DFT results

Compound	Space group	Method	Result
Na3AlH6	P21/c	r2SCAN shifted to the HSE06 gap	refractive index n (λ → ∞) 1.73; optical dielectric constant 3.00; n(589 nm) 1.78; double refraction at long wavelengths 0.003; optical anisotropy Δn (589 nm) 0.003; Abbe number (ν$_{d}$) 24
Ta2NiRuSn2	I-42d	r2SCAN shifted to the HSE06 gap	refractive index n (λ → ∞) 4.50; optical dielectric constant 20.2; n(589 nm) 6.63; double refraction at long wavelengths 0.005; optical anisotropy Δn (589 nm) 0.111; energy at which direct absorption first reaches 1 per micrometre 1.26 eV
SrGaNpO$_{6}$	P$\bar{3}$1c, trigonal	r2SCAN shifted to the HSE06 gap	refractive index n (λ → ∞) 2.04; optical dielectric constant 4.16; n(589 nm) 2.12; double refraction at long wavelengths 0.137; optical anisotropy Δn (589 nm) 0.161; Abbe number (ν$_{d}$) 16
Mg$_{2}$In$_{3}$CrS$_{8}$	R$\bar{3}$m, rhombohedral	r2SCAN shifted to the HSE06 gap	refractive index n (λ → ∞) 2.43; optical dielectric constant 5.89; n(589 nm) 2.58; double refraction at long wavelengths 0.046; optical anisotropy Δn (589 nm) 0.060; energy at which direct absorption first reaches 1 per micrometre 2.91 eV
RbCaTiF$_{6}$	Imma, orthorhombic	r2SCAN+U shifted to the HSE06 gap	refractive index n (λ → ∞) 1.47; optical dielectric constant 2.15; n(589 nm) 1.48; double refraction at long wavelengths 0.031; optical anisotropy Δn (589 nm) 0.032; Abbe number (ν$_{d}$) 72
TlSc$_{2}$IO$_{8}$	Cmmm, orthorhombic	r2SCAN shifted to the HSE06 gap	refractive index n (λ → ∞) 2.03; optical dielectric constant 4.10; n(589 nm) 2.08; double refraction at long wavelengths 0.144; optical anisotropy Δn (589 nm) 0.167; Abbe number (ν$_{d}$) 28
Cs2AgHgF6	I4/mmm	r2SCAN shifted to the HSE06 gap	refractive index n (λ → ∞) 1.81; optical dielectric constant 3.28; n(589 nm) 2.07; double refraction at long wavelengths 0.169; optical anisotropy Δn (589 nm) 0.374; energy at which direct absorption first reaches 1 per micrometre 2.30 eV
Sr$_{2}$Cr$_{3}$O$_{8}$	P$\bar{1}$, triclinic	r2SCAN+U shifted to the HSE06 gap	refractive index n (λ → ∞) 2.26; optical dielectric constant 5.10; n(589 nm) 2.66; double refraction at long wavelengths 0.434; optical anisotropy Δn (589 nm) 1.056; energy at which direct absorption first reaches 1 per micrometre 2.13 eV